First-principles data

Within DFT (r2SCAN), Co1 Ni4 Zn3 (space group P4/mmm) is found to have a Fermi-level density of states of 0.47 per eV per atom. Within DFT (r2SCAN), β-Nb2N (space group P-31m) is found to have a Fermi-level density of states of 0.37 per eV per atom. Ca3 Cu3 Zn1 (space group C2/m) was studied in DFT (r2SCAN), where its Fermi-level density of states equals 0.50 per eV per atom. Within DFT (r2SCAN), Ca3MnN4 (space group Pmn21) is found to have a Fermi-level density of states of 0.33 per eV per atom. Within DFT (r2SCAN), TiMnPt2 (space group Pmmm) is found to have a Fermi-level density of states of 0.65 per eV per atom. Zr4Nb2C3As3 (space group C2/c) was studied in DFT (r2SCAN), where its Fermi-level density of states equals 0.30 per eV per atom. Within DFT (r2SCAN), Cu1 Ga1 Hf2 (space group Amm2) is found to have a Fermi-level density of states of 0.76 per eV per atom. Within DFT (r2SCAN), Au1 Hf2 Zr1 (space group P4/mmm) is found to have a Fermi-level density of states of 0.71 per eV per atom. Within DFT (r2SCAN), Ag1 Au1 Hf2 (space group Pmma) is found to have a Fermi-level density of states of 0.48 per eV per atom. Al9 Pt2 Sr3 (space group Immm) was studied in DFT (r2SCAN), where its Fermi-level density of states equals 0.39 per eV per atom. Al2 Hf9 In1 (space group P4/mmm) was studied in DFT (r2SCAN), where its Fermi-level density of states equals 0.78 per eV per atom. Within DFT (r2SCAN), Au1 Nb7 (space group P4/mmm) is found to have a Fermi-level density of states of 0.84 per eV per atom. Ag1 Al4 Ir1 Y2 (space group Amm2) was studied in DFT (r2SCAN), where its Fermi-level density of states equals 0.36 per eV per atom. WPd4Pt4 (space group I4/mmm) was studied in DFT (r2SCAN), where its Fermi-level density of states equals 0.94 per eV per atom. Within DFT (r2SCAN), Nb8Pd (space group I4/mmm) is found to have a Fermi-level density of states of 0.83 per eV per atom. Ti4Zn3In (space group P4/mmm) was studied in DFT (r2SCAN), where its Fermi-level density of states equals 0.35 per eV per atom. Bi1 Se1 Y3 (space group Pnma) was studied in r2SCAN+rVV10, where its Fermi-level density of states equals 0.48 per eV per atom. Within DFT (r2SCAN), Ca1 Cu5 (space group R32) is found to have a Fermi-level density of states of 0.32 per eV per atom. Within DFT (r2SCAN), Ag5Al (space group P2/m) is found to have a Fermi-level density of states of 0.26 per eV per atom. Bi2 Ca3 Pd4 (space group C2/m) was studied in DFT (r2SCAN), where its Fermi-level density of states equals 0.26 per eV per atom. Within DFT (r2SCAN), La2Mg2In3 (space group Cmcm) is found to have a Fermi-level density of states of 0.34 per eV per atom. Within DFT (r2SCAN), ordered W₀.₂₅Mo₀.₇₅B (space group Imm2) is found to have a Fermi-level density of states of 0.31 per eV per atom. Within DFT (r2SCAN), Au3 Ga2 Pd3 (space group P6̄2m) is found to have a Fermi-level density of states of 0.47 per eV per atom. Within DFT (r2SCAN), Ca1 La1 Si2 Zn2 (space group P3̄m1) is found to have a Fermi-level density of states of 0.41 per eV per atom.